Calculated properties

With rev-vdW-DF2, we obtain for Si₂H₆* → SiH₃SiH₂* + H* on Si-terminated CoSi₂(111) with 4.0 Cp nm⁻² preadsorbed (surface cell area 1.49 nm²) (remark: this method missed its lab check on clean surfaces' barriers; the layer has a lower arrangement that the search missed) an activation barrier from the adsorbed reactant of 1.07 eV and an energy of the transition state relative to the gas-phase reactant of 0.66 eV.
With HSE06, we obtain for the complex formed by Zn on the Al site and the O vacancy in α-alumina (charge 0, spin 1/2, about C1 symmetry, nucleus: Zn with 4 O at 1.96 to 2.17 Å, part of the defect and with the most spin) (remark: the isotropic part lacks core polarization) a principal ⁶⁷Zn hyperfine value (smallest in size) of 207 MHz, a principal ⁶⁷Zn hyperfine value (middle in size) of 207 MHz and a principal ⁶⁷Zn hyperfine value (largest in size) of 240 MHz.
Calculations on HCOOH* → HCOO* + H* on Ru(0001) precovered with 5.9 Cl/nm² (surface cell area 1.02 nm²) with RPBE//rev-vdW-DF2 (remark: any barrier to entering the layer is left out) yield an energy of the transition state relative to the gas-phase reactant of 0.47 eV.
Calculations on a Ga atom (bonded to 5 O; 3.62 Å from the defect) at an O vacancy holding two H (charge 0; as two H on metals; the missing O was bonded to 3 Ga; nearest metals Ga at 2.0 Å, Ga at 2.1 Å, Ga at 2.5 Å, Ga at 3.4 Å and In at 3.5 Å) in amorphous In-Ga oxide (In:Ga = 1:5) with HSE06 on r2SCAN geometries (remark: such values missed their lab check; a learned potential made the glass) yield a quadrupole coupling C_Q of ⁷¹Ga of 14.0 MHz.
With r2SCAN ΔSCF on r2SCAN+rVV10 geometries, we obtain for an N atom (in C6H18N3Zr; bonded to 2 C and Zr) of the adsorbed product of the step Zr(NMe2)4 → Zr(NMe2)3* + NMe2* on bare TiN(100) (coverage 0.86 per nm²) (remark: not checked against measurements; the program warned about the relaxation's electronic state; the product may have lower forms; the hole is probably overscreened in this small cell) a core-level N 1s binding-energy shift (relative to N bonded to 2 C and Zr in gaseous Zr(NMe2)4, after adding the adsorbate-free surface's work function) of -1.14 eV and a final-state (screening) part of the N 1s shift (relative to N bonded to 2 C and Zr in gaseous Zr(NMe2)4, after adding the adsorbate-free surface's work function) of -1.75 eV.
With DD-PBE0 on HSE06 geometries, we obtain for Ti on Si's site next to interstitial F in 4H-SiC in P63mc (4H polytype, charge 0, spin 1/2, on the quasi-cubic site of Si, about Cs symmetry, nucleus: F with 1 C at 1.43 Å and 1 Ti at 1.87 Å, part of the defect, 1.87 Å from the atom with the most spin) (remark: this charge is never the stable one; rough, as it's sensitive to the k-mesh) an isotropic ¹⁹F hyperfine coupling a of 34.1 MHz and an axial ¹⁹F hyperfine coupling b (A∥ = a + 2b) of 7.35 MHz.
Calculations on SiHI₂* on Si-terminated IrSi(011) (b < a < c) at a preadsorbed Si coverage of 7.6 nm⁻² (surface cell area 1.57 nm²) with optB88-vdW//rev-vdW-DF2 (remark: the same calculation in rev-vdW-DF2 missed its lab check on clean surfaces) yield a formation energy (against HI(g), SiH4(g) and H2(g)) of -3.72 eV.
Calculations on the gas-phase DEA channel Mn(CF₃)(CO)₅ + e⁻ → Mn(CO)₅ + CF₃⁻ with PBE0-D3(BJ)//ωB97X-D3(BJ) (remark: not checked against measurements) yield a thermochemical threshold energy at 0 K of 0.68 eV.
Calculations on Al(CH₃)₂Cl adsorbed on the CH₃-precovered (7.5 nm⁻²), Al/Ni-terminated NiAl(110) surface (surface cell area 0.94 nm²) with optB88-vdW//rev-vdW-DF2 (remark: the same calculation in rev-vdW-DF2 missed its lab check on clean surfaces; an adsorbed state may be short-lived; the layer has a lower arrangement that the search missed) yield an adsorption energy (negative if bound) of -0.71 eV.
Calculations on C on O's site near the interface of amorphous Al2O3 on β-Ga2O3(-201) (distance into β-Ga₂O₃ from interface 1: 0.8 Å) with r2SCAN (remark: one site in one model; one charge is only metastable; the same calculation in HSE06 missed its lab check) yield a transition level above valence band of β-Ga2O3 (-1/-2) of 4.18 eV.
With rev-vdW-DF2, we obtain for the band of the bend of CH bonded to two C and Ru (mixed with the C-C stretch of CH bonded to two C and Ru; the highest in wavenumber of 5 such; one mode per cell) at the reacting site after the step Ru(EtCp)2 → C14H17Ru* + H* (Ru(EtCp)2 dissociates at a C-H bond of an ethyl's CH3) on clean Ir(111) surface (cell area 1.0 nm²) (remark: such values missed their lab check in r2SCAN+rVV10; the product may have lower forms) a harmonic wavenumber of 1383 cm-1.
With PBEsol, we obtain for the Si→Ti substitution at the coincident-site-lattice interface of C54 TiSi₂(001) and Ru(0001) (one antisite atom per 0.79 nm², matched at 1:3 surface cells, rotated by 29.9°, Ru strained by 2% and 1.4%, with a the shortest axis and c the longest) (remark: the same calculation in r2SCAN missed its lab check; an idealized interface, with no sites tried inside the Ru; the conductor would break within itself first) a Rice-Wang change in the work of separation per antisite atom (negative if embrittling) (antisite atom on the Ru fracture surface) of -0.08 eV.
Calculations on the third transition state in the aqueous cleavage of the Ge-Ge bond of Ge(GeH3)(OH)2-GeH3 (a cluster model of germanium) by HF (6 further explicit waters, etchant at 1 mol/L, associative path; at this point: H transfer) with ωB97M-V/SMD//B3LYP-D4 yield an intrinsic atomic orbital charge on the central Ge of 1.39 e and an intrinsic atomic orbital charge on the leaving Ge of -0.20 e.
With LAK on r2SCAN geometries, we obtain for the nearest metal to an H on metal at an O vacancy holding one H (charge +1) in a-InGaZnO (In:Ga:Zn = 3:1:1) (remark: such values missed their lab check, which had only other elements; a learned potential made the glass; some sites include a lasting rearrangement of the glass) a size of the quadrupole coupling C_Q of ¹¹⁵In (mean over 10 sites where that is In) of 197 MHz, a size of the quadrupole coupling C_Q of ¹¹⁵In (lowest of 10 sites where that is In) of 76 MHz, a size of the quadrupole coupling C_Q of ¹¹⁵In (highest of 10 sites where that is In) of 360 MHz, a scatter (1σ) of the size of the quadrupole coupling C_Q of ¹¹⁵In (over 10 sites where that is In) of 95 MHz, a size of the quadrupole coupling C_Q of ¹¹⁵In (mean over the 6 sites where it's bonded to 4 O and 1 H) of 206 MHz and a size of the quadrupole coupling C_Q of ¹¹⁵In (mean over the 4 sites where it's bonded to 5 O and 1 H) of 184 MHz.
With r2SCAN+rVV10, we obtain for a C atom (bonded to 3 H and Al; one of 2 alike) of intact adsorbed AlMe2(OiPr) on Si(100)-(2×1), with one NH2 and one H on each dimer, and every NH2 on the same side of the row (coverage 0.85 per nm²) a shortest bond length C-H of 1.09 Å, a longest bond length C-H of 1.10 Å, a bond length C-Al of 1.97 Å and a height above the adsorbate-free surface's top heavy atom of 2.6 Å.
Calculations on Sc–O bond cleavage in Sc(OH)₂(H₂O)-OSc(OH)₂(H₂O) (a cluster model of Sc₂O₃) by H₂O₂ in aqueous solution with the reagent's O–O bond left intact (3 extra explicit H2O, [etchant] = 1 M, incoming ligand coordinates to the metal first) with r2SCAN-D4/SMD//B3LYP-D4 (remark: this method missed its lab check; in ωB97M-V/SMD it lies below a neighboring minimum, so is no barrier from that side; includes the metal's uptake of water; the metal may hold too few waters; forms with a further bridge, which can be much lower, were left out) yield a Gibbs energy of the second transition state relative to the separated reactants (H transfer, 25 °C) of -88.9 kJ/mol.
With PBEsol ΔSCF on r2SCAN+rVV10 geometries, we obtain for a surface Hf atom (bonded to 5 O, and to O of the adsorbate; 0.8 Å below the adsorbate-free surface's top heavy atom; one of 2 alike) beside intact adsorbed O3 on bare monoclinic-phase HfO₂ (001) substrate (coverage 0.95 × 10¹⁴ cm⁻²) (remark: its lab check passed, but had no case like this; the surface is metastable, as it has a lower form; its calibration, in a metal, may not carry over; at best metastable, as a reacted form is lower; a bond of the surface opens; less sure for a transition metal in a compound) a core-level Hf 4f7/2 binding energy (from the vacuum level of the adsorbate-free surface, calibrated to one measured line) of 21.77 eV.
Calculations on a freestanding nanowire (growth direction [100], diameter 1.03 nm) of cubic zirconium nitride in Fm3̄m (Zr₁₆N₁₆ per period, 32 atoms in total) with r2SCAN yield a density of states at the Fermi level of 0.511 states/(eV atom).
With HSE06 (partly with r2SCAN force constants) + T-matrix and Boltzmann transport, we obtain for Mn on the Zn site in rhombohedral indium gallium zinc oxide in R3m (ordered cell, q = +1, 4 unpaired spins, no phonon-electron scattering, n_def = 1e20 cm⁻³, isotropic average) (remark: the same calculation in r2SCAN missed its lab check on dopants that give free carriers; the defect's scattering is probably a little low; leaves out scattering by the defect's spin or reorientation; the real, disordered material conducts heat much less well) a lattice thermal conductivity at 300 K (with only the defect's force-constant change) of 22.2 W/(m K).
With PBEsol ΔSCF on HSE06 geometries, we obtain for an O atom (bonded to 2 Si at 1.61 to 1.68 Å with an angle of 134°; 3.3 Å from the defect's centre; 0.8 Å into the amorphous SiO2 from the interface) at a Si dangling bond (backed by three Si) (charge -1; 0.5 Å into the Si0.75Ge0.25 from the interface) in a stack of SiO₂ on the (001) surface of Si₀.₇₅Ge₀.₂₅ constrained in plane to the silicon lattice (remark: atoms' shifts narrowly missed their lab check; one small model of the interface; the alloy is an ordered stand-in) a core-level O 1s binding-energy shift (relative to the same atom without the defect) of -0.47 eV, an initial-state part of the O 1s shift (relative to the same atom without the defect) of -0.47 eV and a final-state (screening) part of the O 1s shift (relative to the same atom without the defect) of 0.00 eV.
With r2SCAN with half a core hole, we obtain for an O atom (neighbours Ga at 1.79 Å (which has 4 O), In at 2.06 Å (6 O)) in a-InGaZnO (In:Ga:Zn = 2:3:1) (undefected host, quenched structure no. 2, broadening width 1 eV, energies corrected to reproduce the experimental peak in ZnO) (remark: not checked against measurements; a learned potential made the glass) a peak cross-section of the O K-edge absorption (1st of 2 peaks) of 1.07 Mb and a peak cross-section of the O K-edge absorption (2nd of 2 peaks) of 1.02 Mb.
Calculations on the gas-phase abstraction Ru(cymene)(tmm) + F → Ru(cyclo[C(C(CH3)2)CHCHC(CH3)CHCH])(tmm) + HF (cymene: p-cymene, tmm: trimethylenemethane) with ωB97M-V//ωB97X-D3(BJ) yield a Eckart tunneling factor at the highest transition state (100 °C) of 1, a Eckart tunneling factor at the highest transition state (200 °C) of 1, a Eckart tunneling factor at the highest transition state (300 °C) of 1 and a Eckart tunneling factor at the highest transition state (400 °C) of 1.
Calculations on randomly distributed Si vacancies in tetragonal lanthanum disilicide in I4₁/amd (6.2 defects per 100 lattice sites, i.e. 9% of the Si sublattice, static lattice, directionally averaged) with PBEsol + Kubo-Greenwood (remark: from only one cell) yield a residual resistivity of 88.4 μΩ cm and a residual resistivity per defect concentration of 14 μΩ cm per % of sites.
Calculations on ZrCl₄ on unpassivated InAs(110) (undissociated, 0.64 molecules/nm²) with r2SCAN+rVV10 yield a shortest bond from adsorbate Zr to surface As of 2.72 Å, a shortest bond from adsorbate Cl to surface In of 2.71 Å and a largest change in Zr-Cl bond length on adsorption of 0.195 Å.
Calculations on the 60 Ga atoms in amorphous Ga-Zn oxide (Ga:Zn = 5:1) (defect-free, quenched sample 7) with r2SCAN (remark: such values missed their lab check; a learned potential made the glass) yield a mean size of the quadrupole coupling C_Q of ⁷¹Ga (over all) of 16.8 MHz, a mean size of the quadrupole coupling C_Q of ⁷¹Ga (over the 41 bonded to 4 O) of 16.3 MHz, a mean size of the quadrupole coupling C_Q of ⁷¹Ga (over the 16 bonded to 5 O) of 17.3 MHz and a mean size of the quadrupole coupling C_Q of ⁷¹Ga (over the 3 bonded to 6 O) of 21.9 MHz.
Calculations on fluorine substituting for oxygen in amorphous indium gallium zinc oxide (In:Ga:Zn = 1:3:2) (oxygen site, original nearest neighbors: Ga 1.87 Å, In 2.07 Å, In 2.07 Å) with DD-PBE0 (remark: a learned potential made the glass; not checked against measurements; one site in one model) yield a Fermi level, counted upwards from the conduction band minimum, at which the ion takes two electrons and parts into a neutral O vacancy and a distant ion (charge +1) of -0.35 eV.
With HSE06-D3(BJ)//r2SCAN+rVV10, we obtain for the reaction O-H* + O-B(NMe2)2* → (O)2B(NMe2)* + HNMe2 (later ligand exchange; following O-H* + B(NMe2)3 → O-B(NMe2)2* + HNMe2; the grafted B is bonded to one O of the surface) on amorphous SiO₂ with a surface OH density of 4.1 nm⁻² (1.45 nm² supercell) (remark: r2SCAN+rVV10 missed its lab check on barriers; one patch of a glass that a learned potential made) an activation barrier of 0.68 eV and a reverse barrier (from the adsorbed products) of 0.92 eV.
With r2SCAN, we obtain for one impact of a neutral 15 eV Ar atom on rearranged form of amorphous Si3N4 with F and NH (incident along the normal, on a line that passes 1.77 Å from H 0.7 Å above the top and 1.30 Å from N at the top, slab at 0 K, at the moment of the greatest force on the projectile) (remark: not checked against measurements; one trajectory, not a mean; a learned potential made the glass) a potential energy (relative to the slab at rest and the projectile far away) of 7.89 eV.
Calculations on Au on the Ti site in tetragonal strontium titanate (total spin moment of 0 μB in the +1 charge state and 1 μB in the 0 charge state) with HSE06 (remark: one charge is never the lowest (negative U); depends on the cell's size; may include a distortion of the host itself) yield a mass-weighted displacement ΔQ between the charge states (+1/0) of 2.69 amu^½ Å and a largest displacement of an atom between the charge states (+1/0) of 0.23 Å.
Calculations on an O vacancy decorated with 2 H atoms in the interfacial region of orthorhombic Hf₀.₅Zr₀.₅O₂(100) on amorphous SiO₂ (within non-crystalline SiO₂, 0.6 Å from interface no. 1) with HISS (remark: one site in one model; not checked against measurements) yield a binding energy (positive if bound) relative to 2 free H atoms (charge +1 before and after) of 5.25 eV, a binding energy (positive if bound) relative to 2 free H atoms (charge 0 before and after) of 4.94 eV and a binding energy (positive if bound) relative to 2 free H atoms (Fermi level at the CBM of orthorhombic Hf0.5Zr0.5O2) of 4.94 eV.
Calculations on an O vacancy near the interface of monoclinic ZrO₂(001) on amorphous SiO₂ (0.2 Å into the monoclinic ZrO2 from interface 1, total charge 0, reaction: the O vacancy + H2 → 2 H on its cations) with HISS (remark: one path at one site in one model; not checked against measurements) yield an energy of the initial state relative to the neutral site alone and H2 in the gas of 0.00 eV, an energy of the transition state relative to the neutral site alone and H2 in the gas of 0.72 eV and an energy of the final state relative to the neutral site alone and H2 in the gas of -1.18 eV.
With G0W0@ωB97X-D3(BJ)//ωB97X-D3(BJ), we obtain for gaseous CaH (name: calcium monohydride) (remark: not checked against measurements) a binding energy of occupied level 1 (counted from the highest, with levels of like energy grouped) of 5.9 eV, a binding energy of occupied level 2 (counted from the highest, with levels of like energy grouped) of 8.5 eV and a binding energy of occupied level 3 (counted from the highest, with levels of like energy grouped) of 8.9 eV.